Simulation summary

Within PBEsol, a neutral Al vacancy (next to 10 Al and 1 Co) in MnCoAl12 (space group Amm2) (28-atom cell) is found to have an electronic density of states near the Fermi level (within about 0.4 eV) of 0.325 states/eV per atom.
A neutral vacancy on the molybdenum sublattice (V_Mo) (site 2 of 2) in rhombohedral MoZrN₂ (space group R3̄, no. 148) (48-atom supercell) was studied in LDA (remark: doubtful: a reported test of magnetic order or of stability may not show what is said of it), where its electronic density of states near the Fermi level (within about 0.4 eV) equals 0.336 states/eV per atom.
Within vdW-DF, a substitutional cadmium impurity at the zinc site (Cd_Zn) (next to 6 Ag and 4 Zn) in monoclinic Zn₅Ag₇Sr (space group C2, no. 5) (sublattice concentration 1/10) is found to have an electronic density of states near the Fermi level (within about 0.4 eV) of 0.337 states/eV per atom.
Na substituting for Pb in PbO2 (space group Pnma) (1 in 8) was studied in LDA, where its electronic density of states near the Fermi level (within about 0.4 eV) equals 0.925 states/eV per atom.
rhombohedral Bi₃Se₄ (space group R3̄m, no. 166) was studied in rVV10, where its electronic density of states near the Fermi level (within about 0.4 eV) equals 0.406 states/eV per atom.
triclinic Al₃Cu₄Ir₃ (space group P1̄, no. 2) was studied in HSE06, where its electronic density of states near the Fermi level (within about 0.4 eV) equals 0.273 states/eV per atom.
Within HSE06, Pt5InBi (space group P4/mmm) is found to have an electronic density of states near the Fermi level (within about 0.4 eV) of 0.214 states/eV per atom.
Within r2SCAN+SOC, a substitutional germanium impurity at the gallium site (Ge_Ga) (next to 1 Ga, 5 Hf and 3 Zn) in monoclinic Ga₃ZnHf₃ (space group C2/m, no. 12) (sublattice concentration 1/18) is found to have an electronic density of states near the Fermi level (within about 0.4 eV) of 0.450 states/eV per atom.
A neutral antimony-on-scandium antisite defect (Sb_Sc) in tetragonal ScSrSb (space group I4/mmm, no. 139) (30-atom supercell) was studied in HSE12s, where its electronic density of states near the Fermi level (within about 0.4 eV) equals 0.564 states/eV per atom.
A substitutional beryllium impurity at the aluminum site (Be_Al) in AlTa₂C MAX phase (25% Be doping) was studied in HSE06, where its electronic density of states near the Fermi level (within about 0.4 eV) equals 0.307 states/eV per atom.
A neutral lanthanum-on-indium antisite defect (La_In) in hexagonal In₂Rh₄LaCa (space group P6̄m2, no. 187) (32-atom supercell) was studied in MS-B86bl, where its electronic density of states near the Fermi level (within about 0.4 eV) equals 0.698 states/eV per atom.
trigonal NiPd₂Te₆ (space group P3̄1m, no. 162) was studied in LDA, where its electronic density of states near the Fermi level (within about 0.4 eV) equals 0.507 states/eV per atom.